WAg (Pm-3m) / PBE / density of states within about 0.2 eV of the Fermi level 1.260 states/eV per atom / mean Fermi velocity 3.755 10⁵ m/s
ordered TiSi$_{0.5}$Ge$_{0.5}$ (Pmmm), +1% (001) biaxial strain, out-of-plane dimension fixed / PBE+SOC / density of states within about 0.2 eV of the Fermi level 0.612 states/eV per atom
CdTi$_{4}$P$_{4}$S (I4/mmm) / PBEsol / density of states within about 0.2 eV of the Fermi level 0.751 states/eV per atom / shear modulus (Hill average) 22.16 GPa / Young's modulus (Hill average) 61.18 GPa / elastic constant C11 127.8 GPa / elastic constant C12 47.26 GPa / elastic constant C13 41.80 GPa
CaMn$_{2}$SbBi (P3m1) / LDA (remark: doubtful) / density of states within about 0.2 eV of the Fermi level 0.506 states/eV per atom
Sr$_{2}$MgReSe$_{6}$ (Fm-3m) / PBE / density of states within about 0.2 eV of the Fermi level 0.786 states/eV per atom
A15 V$_{3}$Pt / r2SCAN / density of states within about 0.2 eV of the Fermi level 1.265 states/eV per atom
ZrWGe2 (Immm), on the lattice of ZrTaGe2 / WC / density of states within about 0.2 eV of the Fermi level 0.651 states/eV per atom / mean Fermi velocity 5.141 10⁵ m/s
RuPdNiSi$_{6}$ (I4mm) / WC / density of states within about 0.2 eV of the Fermi level 0.300 states/eV per atom